Task: estimate the PET-MAD-S 1.6 (machine-learned potential) result for B2AsSb [R3m, #160].
Answer: formation enthalpy 0.16 eV per atom

Task: estimate the revTPSS result for La2Zn6Pb3Si [P-6m2, #187] (remark: doubtful: it includes the strain energy of another functional's geometry).
Answer: formation enthalpy -0.03 eV per atom

Task: estimate the r²SCAN+D3(BJ) result for the (001) surface of rock salt rubidium chloride (6.5 Å thick).
Answer: valence band maximum below the vacuum level 6.33 eV

Task: estimate the MACE-MPA-0+D3(BJ) (machine-learned potential) result for a free-standing 2D crystal of BiSbSTe2 [R3m, #160] (1 monolayer).
Answer: formation enthalpy -0.14 eV per atom

Task: estimate the GGA-PBE result for the (11-20) surface of HfNbN2 [P-6m2] (7.6 Å film).
Answer: workfunction 3.99 eV

Task: estimate the DFT-LDA result for the (010) surface of InSe [Pnnm] (16.7 Å film).
Answer: E_surf 0.60 J m⁻²

Q: What does AM05 give for GeAlAsSe [P4/mmm] (remark: doubtful: it includes the strain energy of another functional's geometry)?
A: The formation enthalpy is -0.20 eV per atom.

Task: estimate the DFT-LDA result for the (100) surface of TlGaSe2 [I4/mcm] (7.8 Å film).
Answer: valence band maximum below the vacuum level 5.89 eV